First-principles data

PBEsol run on ordered BeZnS0.5Te1.5 in R3m finished: formation enthalpy = -0.5 eV per atom
PET-OMat-S (machine-learned potential) run on Ba2AlSnP in P21/m finished: formation enthalpy = -0.7 eV per atom
SCAN run on InAl2B2As5 in R3m (remark: doubtful: it includes the strain energy of another functional's geometry) finished: formation enthalpy = -0.1 eV per atom
PBEsol run on ordered HgMnS0.5Te1.5 in Pmmm finished: formation enthalpy = 0.0 eV per atom
PBEsol run on Mg7SnO8 in R-3m finished: formation enthalpy = -2.5 eV per atom
r²SCAN run on ordered Ga0.75Al0.25As0.25Sb0.75 in R3m finished: formation enthalpy = -0.3 eV per atom
r²SCAN run on Rh3Mg2In in P4/mmm finished: formation enthalpy = -0.5 eV per atom
LDA run on Li2PdSe2 in Cmc21 (remark: doubtful: it includes the strain energy of another functional's geometry) finished: formation enthalpy = -0.9 eV per atom
r²SCAN+rVV10 run on Ta2P3 in C2/m (remark: doubtful: it includes the strain energy of another functional's geometry) finished: formation enthalpy = -0.7 eV per atom
PET-OMat-S (machine-learned potential) run on W3S5Se in P3m1 (remark: doubtful: it includes the strain energy of another functional's geometry) finished: formation enthalpy = -0.8 eV per atom
r²SCAN run on CsHgInCl6 in P312 finished: formation enthalpy = -1.4 eV per atom
BEEF-vdW run on Y4ZrN5 in I4/m finished: formation enthalpy = -1.7 eV per atom
PBEsol run on CaAg2GeO4 in I222 finished: formation enthalpy = -1.4 eV per atom
rev-vdW-DF2 run on TaTi2S2Se4 in P3m1 finished: formation enthalpy = -1.1 eV per atom
r²SCAN run on Na2MgCl2Br2 in Cmmm finished: formation enthalpy = -2.0 eV per atom
SevenNet-l3i5 (machine-learned potential) run on FeCoPtNi in P2/m finished: formation enthalpy = -0.1 eV per atom
r²SCAN+SOC run on Ag2AlH5 in P4/mmm finished: formation enthalpy = 0.5 eV per atom
HSE06 run on Cs3H2F in Cmcm finished: formation enthalpy = -1.0 eV per atom
PBEsol run on Ag7Cu in C2/m finished: formation enthalpy = 0.0 eV per atom
HSE06 run on PbGe2SSe2 in Imm2 (remark: doubtful: it includes the strain energy of another functional's geometry) finished: formation enthalpy = -0.3 eV per atom
WC run on CdPb4S4Se in R3m (remark: doubtful: it includes the strain energy of another functional's geometry) finished: formation enthalpy = -0.6 eV per atom
r²SCAN+D3(BJ) run on C10H8Br2Cl2N2Pt in P-1 finished: formation enthalpy = -0.2 eV per atom
r²SCAN+rVV10 run on Mo2Pt2Se5Te3 in Pm (remark: doubtful: it includes the strain energy of another functional's geometry) finished: formation enthalpy = -0.3 eV per atom
BEEF-vdW run on Sc4FeCo in P4/mmm finished: formation enthalpy = -0.2 eV per atom